Simulation summary

Task: estimate the r2SCAN+rVV10 result for Cr/1H-WSe₂ free-standing monolayer with one Se2 double vacancy, both Se atoms of a column removed (one Cr atom) (remark: this method missed its lab check; the top is a crossing of two electronic states).
Answer: ETS (through-sheet penetration, free atom = 0) 0.10 eV, energy of the penetration transition state referenced to bulk Cr 3.84 eV and saddle-point energy for permeation through the sheet, relative to an adatom on the pristine sheet 0.98 eV

Task: estimate the LDA on r2SCAN+rVV10 geometries result for a 180° ferroelectric domain wall lying in the (101̄0) plane of wurtzite Al₀.₂₅₀Ga₀.₇₅₀N (zigzag IDB* wall, 1 random configuration, cell size 216 sites) (remark: not checked against measurements).
Answer: domain wall energy 326 mJ/m² and mean DW migration barrier, planar wall, per step 558 mJ/m²

Q: What does HSE06 give for HfO₂:Al (Pca2₁, Al on 12.5% of cation sites, 3.12% of O sites vacant for charge balance), dopants filling adjacent (010) cation planes in turn (unstressed Hf₂₈Al₄O₆₂ supercell, single-domain, long axis labelled 1, positive 3 along the polarization relative to the fluorite parent phase) (remark: not checked against measurements)?
A: The piezoelectric tensor element e33 is -1.62 C m⁻², the piezoelectric tensor element e31 is -1.84 C m⁻², the piezoelectric tensor element e32 is -1.27 C m⁻², the piezoelectric tensor element e15 is -0.63 C m⁻² and the piezoelectric tensor element e24 is 0.40 C m⁻².

Task: estimate the HSE06 ΔSCF on r2SCAN+rVV10 geometries result for a C atom (bonded to 2 H and 2 C; one of 2 alike) of gaseous bis(ethylcyclopentadienyl)magnesium (Mg(EtCp)2) (free molecule) (remark: its lab check passed, but lacked some of these elements).
Answer: carbon 1s ionisation energy referred to the vacuum level and calibrated against one measured line 290.55 eV and ΔBE(C 1s) vs. gas-phase CH₄ (reference C bonded to 4 H) -0.29 eV

Task: estimate the binary-encounter-Bethe (BEB) theory on Hartree-Fock orbitals with an ωB97M-V threshold result for gaseous HfCl4(C2H4) (name: tetrachloro(ethylene)hafnium) (remark: not checked against measurements; Hartree-Fock's electronic state may differ from DFT's).
Answer: total electron-impact ionization cross section at 12 eV 0.137 Å², total electron-impact ionization cross section at 15 eV 1.84 Å², total electron-impact ionization cross section at 20 eV 6.82 Å², total electron-impact ionization cross section at 30 eV 13.5 Å², total electron-impact ionization cross section at 50 eV 18.9 Å² and total electron-impact ionization cross section at 70 eV 20.1 Å²

Q: What does ωB97M-V//ωB97X-D3(BJ) give for the gas-phase dissociation IrCp(CNMe) → Ir(CNMe) + Cp (CNMe: methyl isocyanide) (remark: not checked against measurements; a ground state's spin is unsure)?
A: The dissociation energy at 0 K is 3.17 eV.

Task: estimate the transition-state theory on rev-vdW-DF2//r2SCAN+rVV10 result for the etch step (*O)2SiF2 + HF(g) + HF(g) → (*O)SiF3 + *OH + HF(g) (HF breaking the Si-O back bond, with a second HF as the proton's relay; once the site has reacted with 1 HF) on amorphous SiO2 with 1.4 free OH per nm² (at the Si that starts bonded to F at 1.58, F at 1.58, O at 1.59 and O at 1.60 Å, whose 1.60 Å bond breaks, 1.45 nm² cell) (remark: r2SCAN+rVV10 missed its lab check on barriers; a lower adsorbed state, with the proton already passed, may exist; one patch of a glass that a learned potential made; one site of one small amorphous model; the surface is metastable, as it has a lower form).
Answer: log10 k (k in s⁻¹, reaction from the adsorbed state, 25 °C) 3.2, log10 k (k in s⁻¹, reaction from the adsorbed state, 250 °C) 6.7 and log10 k (k in s⁻¹, reaction from the adsorbed state, 600 °C) 8.6

Q: What does PBEsol on r2SCAN+rVV10 geometries give for a free-standing (100) film of 8 cation layers cut from tetragonal (P42/nmc) HfO2 (indexed on a 3.6 × 3.6 × 5.2 Å cell, with 3 HCl taken up on each face per 37 Å² cell) (remark: not checked against measurements; rough, as the bare film leaves this phase)?
A: The E_ads per HCl on the clean slab (negative if exothermic) is -1.266 eV.

Task: estimate the r2SCAN result for a Zn atom (bonded to 4 O; 3.68 Å from the defect) at an O vacancy (charge +2; the missing O was bonded to 1 Ga and 3 Zn; nearest metals Ga at 2.1 Å, Zn at 2.2 Å, Zn at 2.3 Å, Zn at 2.7 Å and Zn at 3.2 Å) in amorphous mixed oxide of indium, gallium and zinc in the atomic proportions 2:1:2 (remark: such values missed their lab check; a learned potential made the glass; includes a lasting rearrangement of the glass).
Answer: ⁶⁷Zn quadrupolar coupling constant C_Q -14.8 MHz and quadrupole asymmetry parameter η 0.86

Task: estimate the CCSD(T)//ωB97X-D3(BJ) result for the gas-phase dissociative electron attachment e⁻ + Bi(SiH3) → Bi⁻ + SiH3 (remark: not checked against measurements).
Answer: thermochemical threshold at 0 K 0.81 eV

Task: estimate the PBEsol result for polar orthorhombic (Pca21) ZrO2 with Ce on 6.25% of the cation sites ((111) film at -1% biaxial strain, one quasi-random Zr30Ce2O64 cell, uniform polarization reversal with the polar and spacer layers swapping roles) (remark: not checked against measurements).
Answer: ferroelectric switching barrier 28.1 meV per formula unit, ΔE(reversed − initial), same dopant site occupancy 0.0 meV per formula unit and Psp (half the switching charge along c) 52.9 μC/cm²

Q: What does ωB97X-D3(BJ) give for an intermediate of the gas-phase protolysis NbBr5 + N2H4 → Nb(NH2NH)Br4 + HBr (singlet, whose only reacting bonds are the old H-N and the new Nb-N)?
A: The H–Br separation for the bond created by the reaction is 2.12 Å and the MBO of the H–Br bond that forms in the reaction is 0.27.